Crystal & Symmetry & System & Theory & Average surface energy [J/m^2] & Mean direction-averaged surface stress (tensile positive) [N/m] \\
\hline
trigonal MoAl5 & P321, trigonal & (0001) surface plane, terminated by MoAl2 over 3 Al and Al and, on the other side, terminated by 3 Al over MoAl2, 3 Al, MoAl2, 3 Al, MoAl2, 3 Al, MoAl2, 3 Al, MoAl2, 3 Al and Al & r2SCAN & 1.60 & 3.4 \\
monoclinic Mg2Sn2As3P & C2, monoclinic & (110) surface plane, terminated by a half-occupied layer of As over Mg & r2SCAN+rVV10 & 0.88 & 1.9 \\